DFT results

We ran DFT-PBEsol on K4ZnSb2 (R-3m) and found that its C33 is 34.59 GPa, its C44 is 2.64 GPa, its isotropic Poisson ratio (VRH) is 0.313, its isotropic aggregate V_P is 2.833 km/s, its S-wave velocity of the polycrystalline material is 1.478 km/s and its Debye temperature from elastic constants is 142.1 K.

We ran DFT-PBEsol on K₂PtCl₄ (potassium tetrachloroplatinate) (P4/mmm) and found that its C33 is 23.90 GPa, its C44 is 7.37 GPa, its isotropic Poisson ratio (VRH) is 0.258, its isotropic aggregate V_P is 2.705 km/s, its S-wave velocity of the polycrystalline material is 1.545 km/s and its Debye temperature from elastic constants is 167.3 K.

We ran DFT-PBEsol on Al₄Ga₃Sr (P4/mmm) and found that its C33 is 119.9 GPa, its C44 is 45.80 GPa, its isotropic Poisson ratio (VRH) is 0.254, its isotropic aggregate V_P is 5.151 km/s, its S-wave velocity of the polycrystalline material is 2.959 km/s and its Debye temperature from elastic constants is 361.1 K.

We ran DFT-PBEsol on C₆Nb₂Ta₃Ti (P3m1) and found that its C33 is 565.6 GPa, its C44 is 256.0 GPa, its isotropic Poisson ratio (VRH) is 0.219, its isotropic aggregate V_P is 7.540 km/s, its S-wave velocity of the polycrystalline material is 4.522 km/s and its Debye temperature from elastic constants is 673.7 K.

When CoMo₂ (I4/mcm) is calculated with DFT-PBEsol, the C33 is 470.9 GPa, the C44 is 134.5 GPa, the intraband plasma frequency ω_p (isotropic average) is 4.184 eV, the basal-plane Drude plasma energy ħω_p is 3.948 eV, the intraband plasma energy for polarisation parallel to the c axis is 4.619 eV and the ρ × λ (directional average) is 8.425 10⁻¹⁶ Ω m².

We ran HSEsol on CaAg2Sn3 (P6/mmm) and found that its C33 is 128.2 GPa, its C44 is 1.68 GPa, its isotropic Poisson ratio (VRH) is 0.410, its isotropic aggregate V_P is 3.323 km/s, its S-wave velocity of the polycrystalline material is 1.297 km/s and its Debye temperature from elastic constants is 149.9 K.

We ran DFT-PBEsol on AlAsNi₅ (P4/mmm) and found that its C33 is 275.9 GPa, its C44 is 114.8 GPa, its isotropic Poisson ratio (VRH) is 0.300, its isotropic aggregate V_P is 6.250 km/s, its S-wave velocity of the polycrystalline material is 3.341 km/s and its Debye temperature from elastic constants is 488.8 K.

We ran DFT-PBEsol on Ta₂VW₃ (P4/mmm) and found that its C33 is 391.4 GPa, its C44 is 57.70 GPa, its intraband plasma frequency ω_p (isotropic average) is 7.666 eV, its basal-plane Drude plasma energy ħω_p is 7.899 eV, its intraband plasma energy for polarisation parallel to the c axis is 7.176 eV and its ρ × λ (directional average) is 6.380 10⁻¹⁶ Ω m².

We ran rev-vdW-DF2 on HfMoS₃Te (P3m1) and found that its C33 is 60.30 GPa, its C44 is 10.34 GPa and its isotropic Poisson ratio (VRH) is 0.363.

When ScPd4ZnGa2 (P4/mmm) is calculated with DFT-HSE06, the C33 is 168.1 GPa, the C44 is 61.98 GPa, the isotropic Poisson ratio (VRH) is 0.381, the isotropic aggregate V_P is 4.566 km/s, the S-wave velocity of the polycrystalline material is 2.004 km/s and the Debye temperature from elastic constants is 272.0 K.

When CoSiTi (P4/nmm) is calculated with DFT-HSE06, the C33 is 378.2 GPa, the C44 is 97.26 GPa, the isotropic Poisson ratio (VRH) is 0.268, the isotropic aggregate V_P is 7.605 km/s, the S-wave velocity of the polycrystalline material is 4.280 km/s and the Debye temperature from elastic constants is 603.5 K.

When B₂Nb₄OSn (P-6m2) is calculated with DFT-PBEsol, the C33 is 310.6 GPa, the C44 is 72.25 GPa, the isotropic Poisson ratio (VRH) is 0.308, the isotropic aggregate V_P is 6.167 km/s, the S-wave velocity of the polycrystalline material is 3.251 km/s and the Debye temperature from elastic constants is 450.3 K.

When Ge₇S₃Se₄ (R3m) is calculated with DFT-PBEsol, the C33 is 57.07 GPa, the C44 is 46.38 GPa, the isotropic Poisson ratio (VRH) is 0.218, the isotropic aggregate V_P is 4.294 km/s, the S-wave velocity of the polycrystalline material is 2.580 km/s and the Debye temperature from elastic constants is 309.0 K.

When GeMg₄Pt₂Sn (P-6m2) is calculated with DFT-PBEsol, the C33 is 168.6 GPa, the C44 is 40.14 GPa, the isotropic Poisson ratio (VRH) is 0.294, the isotropic aggregate V_P is 4.511 km/s, the S-wave velocity of the polycrystalline material is 2.437 km/s and the Debye temperature from elastic constants is 306.1 K.

When Au₂Sc₃Zn (P4/mmm) is calculated with DFT-r2SCAN, the C33 is 129.4 GPa, the C44 is 59.22 GPa, the isotropic Poisson ratio (VRH) is 0.312, the isotropic aggregate V_P is 4.308 km/s, the S-wave velocity of the polycrystalline material is 2.253 km/s and the Debye temperature from elastic constants is 280.9 K.

When PVZr (I4/mmm) is calculated with DFT-PBEsol, the C33 is 326.4 GPa, the C44 is 106.3 GPa and the isotropic Poisson ratio (VRH) is 0.288.